Calculated properties

[PET-OMat-S (machine-learned potential)] IrRh2Al [P4/mmm]: incompressibility = 228 GPa
[MACE-MPA-0 (machine-learned potential)] AlTaO4 [I-4m2, no. 119]: incompressibility = 175 GPa
[PBEsol] Cd2SeTe [P4/mmm], at 1.5 GPa: incompressibility = 70 GPa
[MACE-MPA-0 (machine-learned potential)] thortveitite-type Y2Si2O7: incompressibility = 133 GPa [measured: Y2Si2O7 (γ, P21/c): bulk modulus 112 GPa (ceramic)]
[SevenNet-l3i5 (machine-learned potential)] Zr4GeO10 [R-3m]: incompressibility = 228 GPa
[PET-OMat-S (machine-learned potential)] In7AlAs3Sb5 [P3m1, no. 156]: incompressibility = 42 GPa
[PBEsol] B2NP [P3m1, no. 156]: incompressibility = 222 GPa
[PET-MAD-S 1.6 (machine-learned potential)] anatase (TiO2): incompressibility = 182 GPa [measured: bulk modulus 183 GPa (anatase)]
[PET-OMat-S (machine-learned potential)] Ba3SrSi8 [R32, no. 155]: incompressibility = 51 GPa
[r²SCAN] wurtzite MgTe: incompressibility = 38 GPa
[PET-OMat-S (machine-learned potential)] CoFeN2 [P-4m2, no. 115]: incompressibility = 259 GPa
[LDA] Cd2AsBr [P3m1] (remark: doubtful: the cell is unstable against strain in DFT): incompressibility = 36 GPa